Computed values

diamond (carbon), nitrogen interstitial defect, 0 charge state, C_2v configuration
functional: DFT (r2SCAN)
smallest bond length r(N–C) at the defect centre: 1.268 angstrom
net μ_spin: 1 Bohr magnetons

α-aluminum(III) oxide in R-3c, pair made of nitrogen substituting for oxygen and carbon substituting for oxygen, q = 0, point group C1
functional: PBEsol at r2SCAN's lattice
length of the defect's N-C bond: 1.536 angstrom

clean (111) surface of aluminum, N atom (bonded to 2 C, and to Al of the surface; one of 2 alike) of intact adsorbed Sn(NMe2)4, coverage 0.91 × 10¹⁴ cm⁻²
functional: r2SCAN+rVV10
remark: partly dissociated, with a bond stretched by over 18%; at best metastable, as a reacted form is lower
r(N-C): 1.47 angstrom
adsorbate–substrate bond distance d(N–Al): 1.94 angstrom
height h above the top non-H atom of the adsorbate-free slab: 2.5 angstrom

hydroxylated m-HfO2(-111) with 2.3 terminal OH, 2.3 bridging OH and 2.3 H2O per nm², N atom (in C4H13N2Si; bonded to 2 C and Si, and to Hf of the surface) of the adsorbed product of the step O-H* + SiH(NMe2)3 → O-SiH(NMe2)2* + HNMe2, coverage 0.76 × 10¹⁴ cm⁻²
functional: r2SCAN+rVV10
remark: the product may have lower forms
r(N-C): 1.48 angstrom
r(N-Si): 1.80 angstrom
adsorbate–substrate bond distance d(N–Hf): 2.45 angstrom
height h above the top non-H atom of the adsorbate-free slab: 0.5 angstrom

clean C54-TiSi2(001), N atom (bonded to C and Ta) of intact adsorbed Ta(NtBu)(NEt2)3, coverage 0.64 × 10¹⁴ cm⁻²
functional: r2SCAN+rVV10
remark: the thin slab distorts; the surface is metastable, as it has a lower form; partly dissociated, with a bond stretched by over 18%; at best metastable, as a reacted form is lower; a bond of the surface opens
r(N-C): 1.44 angstrom
r(N-Ta): 1.79 angstrom
height h above the top non-H atom of the adsorbate-free slab: 3.2 angstrom